Task: estimate the r2SCAN+rVV10 result for TiZrSnSe6 (space group R3).
Answer: softest optical mode frequency at q = 0 (negative if unstable) 43.46 cm^-1

Task: estimate the PBEsol result for Mn4TlAl (space group Cmmm).
Answer: θD^el 435.3 K

Task: estimate the ωB97X result for potassium monoxide (space group P42/mnm).
Answer: calculated direct gap Eg,dir 6.237 eV

Q: What does PET-OMat-S (machine-learned potential) give for VRu3O8 (space group Immm)?
A: The softest optical mode frequency at q = 0 (negative if unstable) is -50.74 cm^-1.